{"formula": "BeCr2O4", "sg": "Pnma", "xc": "r²SCAN+U", "formation energy [eV/atom]": -2.58}
{"formula": "orthorhombic V2Pt3", "sg": "Cmmm", "xc": "r²SCAN+D4", "formation energy [eV/atom]": -0.60}
{"formula": "rhombohedral vanadium ferrite", "sg": "R3m", "xc": "DFT-r2SCAN", "formation energy [eV/atom]": -1.94}
{"formula": "orthorhombic indium tantalate", "sg": "P21212", "xc": "DFT-r2SCAN", "formation energy [eV/atom]": -2.56}
{"formula": "cubic strontium fluoride", "xc": "r²SCAN+rVV10", "formation energy [eV/atom]": -4.28, "observed": "formation enthalpy -1216.3 kJ/mol (298 K)"}
{"formula": "hexagonal RbKTe", "sg": "P63/mmc", "xc": "DFT-r2SCAN", "formation energy [eV/atom]": -1.21}
{"formula": "tetragonal potassium tetrachloroferrate(III)", "sg": "I-4", "xc": "r²SCAN+U", "formation energy [eV/atom]": -1.47}
{"formula": "rhombohedral cobalt(II) iodide", "sg": "R-3m", "xc": "r²SCAN+rVV10", "formation energy [eV/atom]": -0.24, "observed": "CoI2 (P-3m1): formation enthalpy -88.7 kJ/mol (298 K)"}
{"formula": "tetragonal CeHfGeH", "sg": "P4/nmm", "xc": "DFT-PBE", "formation energy [eV/atom]": -0.62}
{"formula": "tetragonal Ir2RhSi", "sg": "I4/mcm", "xc": "DFT-PBE", "formation energy [eV/atom]": -0.45}
{"formula": "triclinic Na2CuAuBr6", "sg": "P1", "xc": "r²SCAN+rVV10", "formation energy [eV/atom]": -0.86}
{"formula": "A15 niobium-germanium", "xc": "DFT-PBE", "formation energy [eV/atom]": -0.29}
{"formula": "Ca2PtSn", "sg": "Fm-3m", "xc": "DFT-PBE", "formation energy [eV/atom]": -0.66}
{"formula": "CrB-type VB", "sg": "Cmcm", "xc": "DFT-r2SCAN", "formation energy [eV/atom]": -0.92, "observed": "formation enthalpy -33.1 kcal/mol, or -0.718 eV/atom (298 K)"}
{"formula": "monoclinic lanthanum metaborate", "sg": "Cc", "case": "no spin", "xc": "DFT-PBE", "formation energy [eV/atom]": -2.70}
{"formula": "monoclinic Sr2PtCrO6", "sg": "P21/c", "xc": "DFT-r2SCAN", "formation energy [eV/atom]": -2.16}
{"formula": "cubic BaMn2UO6", "sg": "Fm-3m", "xc": "r²SCAN+U", "formation energy [eV/atom]": -1.76}
{"formula": "TlLuSe2", "sg": "R-3m", "xc": "HSE06+D3", "formation energy [eV/atom]": -1.52}
{"formula": "rhombohedral RbKZrF6", "sg": "R3", "xc": "DFT-r2SCAN", "formation energy [eV/atom]": -3.64}
{"formula": "tetragonal YBeBN", "sg": "P4/nmm", "xc": "DFT-PBE", "formation energy [eV/atom]": -0.91}
{"formula": "trigonal Sr2VH6", "sg": "P-3m1", "xc": "DFT-PBE", "formation energy [eV/atom]": -0.39}
{"formula": "LaAu2", "sg": "P-62m", "xc": "DFT-r2SCAN", "formation energy [eV/atom]": -0.86}
{"formula": "tetragonal NaTlS2", "sg": "I-42d", "xc": "DFT-PBEsol", "formation energy [eV/atom]": -0.55}
{"formula": "orthorhombic K2NiO2", "sg": "Ibam", "xc": "DFT-r2SCAN", "formation energy [eV/atom]": -1.16}